DFT results

Formula & Space group & System & Functional & Remark & Result & measured \\
\hline
MgW$_2$O$_6$ & #31 & Li$_{Mg}$, on 1 of 4 sublattice sites & HSE06 & - & average DOS within approximately ±0.4 eV of the Fermi level 0.244 states/eV per atom & - \\
SrCaHf2O6 & Imm2 & neutral O vacancy (site 1 of 3), 30-atom cell & r2SCAN & - & mean outward relaxation of the nearest neighbours around the defect -0.002 Å; displacement d$_{max}$ of the most displaced host atom 0.225 Å & - \\
mercury selenide (HgSe) & #62 & atomically thin sheet, 3-layer-thick film & r2SCAN+rVV10 & - & ionisation energy 5.30 eV & HgSe (F-43m): ionisation energy 5.8 eV (photoelectric threshold) \\
MnCu2Al Heusler alloy & Fm-3m & (110) surface, 8.3 Å film & r2SCAN & - & work function Φ 4.52 eV & - \\
TiV$_2$N & #129 & neutral vanadium-on-titanium antisite, 32-atom cell, chemical potentials of the pure elements & r2SCAN & - & formation energy E$_f$ 1.19 eV & - \\
Ti$_2$Ta$_3$NbMn$_6$ & #107 & - & GAM & doubtful & maximum atom-resolved spin moment 0.646 μB & - \\
Ti4SnN2O & P-6m2 & neutral N interstitial, 32-atom cell & PBEsol & - & average DOS within approximately ±0.4 eV of the Fermi level 0.468 states/eV per atom & - \\
Zn$_2$ZrGe$_2$ (001) surface & #63 & 7.6 Å thick film & r2SCAN+SOC & doubtful: it includes the strain energy of another functional's geometry & E$_{surf}$ 1.27 J m⁻² & - \\
RuCoNiAl & #119 & Ni$_{Ru}^{×}$, 32-atom cell, chemical potentials of the pure elements & HSE06 & doubtful: it includes the strain energy of another functional's geometry & formation energy E$_f$ 0.20 eV & - \\
WPt$_3$ & #139 & - & PBEsol & - & theoretical bandgap 0.00 eV & - \\
Au$_5$Cu$_4$Ga$_2$ (100) surface & #12 & 12.8 Å thick film & PBEsol & - & E$_{surf}$ 1.30 J m⁻² & - \\
GdPdBi & - & (110) film, about 12 Å thick, with Y for the outermost Gd & HSE06 & - & maximum atom-resolved spin moment 7.054 μB & - \\
Mn2ZnC & R-3m & (11-20) surface, 8.4 Å film & HISS & doubtful: it includes the strain energy of another functional's geometry & E$_{surf}$ 1.76 J m⁻² & - \\
Co$_3$Ni$_4$ & #139 & - & PBEsol & - & elastic constant C$_{13}$ 188.5 GPa; elastic constant C$_{33}$ 332.9 GPa; elastic constant C$_{44}$ 163.5 GPa; maximum atom-resolved spin moment 1.715 μB; Poisson's ratio (Voigt–Reuss–Hill average) 0.288 & - \\
Bi$_4$MoWO$_{12}$ & #8 & - & LDA & doubtful & electron band mass 4.03 m_0 & - \\
FeCo$_3$Ga$_4$ & #123 & - & PBEsol & - & a 2.843 Å; unit-cell edge length c 11.35 Å & - \\